When BaSrCa2Sb2O (I4mm) is calculated with SevenNet-0 (machine-learned potential), the incompressibility is 36 GPa.